bilayer of WSiGeN4 (N-Ge-N-W-N-Si-N from the bottom) on MoSi2N4 in AbBcBbA CbBaBbC stacking, stacking written from the bottom layer up, anion sites capitalized, lattice mismatch fully accommodated by strain; r2SCAN+rVV10 (remark: not checked against measurements); energy above the AbBcBbA BaAcAaB stacking 39.09 meV per unit cell; interlayer spacing d (between the facing atomic planes) 3.031 angstrom; dipole potential step (upper vacuum relative to lower vacuum) 536.8 mV; frequency of the shearing vibration between rigid layers 10.2 cm^-1; interlayer breathing frequency ωLB in the rigid-layer model 28.9 cm^-1; sheet density of electrons donated by the lower layer to the upper layer 0.54 ×10¹² cm⁻²
amorphous In-Ga-O with In:Ga = 1:1, In atom (bonded to 6 O; 2.86 Å from the defect) at an O vacancy holding two H (charge +2; as one H on metal and a hydroxyl; the missing O was bonded to 2 In and 2 Ga; nearest metals Ga at 2.0 Å, In at 2.3 Å, Ga at 2.3 Å, In at 3.0 Å and In at 3.3 Å); r²SCAN (remark: such values missed their lab check, which had only other elements; a learned potential made the glass); quadrupole coupling constant C_Q of ¹¹⁵In 108 MHz; electric field gradient asymmetry parameter 0.75
Pd at the coincidence interface of Mo(110) with Ta-terminated WC-type TaN(0001), one solute atom per 1.05 nm², matched at 15:14 surface cells, rotated by 0.4°, TaN strained by 1.4% and -0.7%; r²SCAN (remark: this method missed its lab check; an idealized interface, with no sites tried inside the TaN; the host has moments that may be an artifact); Rice-Wang change in work of separation per solute atom, solute on the TaN fracture surface (negative if embrittling) -1.30 eV; solute-induced change in the work of separation per unit area, with the solute left on the TaN fracture surface -0.20 J/m2
reaction Cu(dmap)2(a) → Cu(CH3N(CH3)CH2CH(CH2)O)(dmap)(a) + H(a) on Al-terminated θ-CuAl2(001) predosed with 2.7 CH3CH(CH2)CH3 per nm², 1.83 nm² cell, dmap: 1-dimethylamino-2-propoxide; harmonic transition-state theory on optB88-vdW//rev-vdW-DF2 (remark: the same calculation in rev-vdW-DF2 missed its lab check on clean surfaces' barriers; the surface itself rearranges; the layer rearranges into a higher form than its reference, and a lower one may exist; the search may have missed a lower arrangement of the layer; may be too fast, as any rise to the separated fragments isn't counted); log10(k1/s⁻¹), forward step, T = 200 °C -5.1; log10(k1/s⁻¹), forward step, T = 300 °C -2.0; log10(k1/s⁻¹), forward step, T = 400 °C 0.2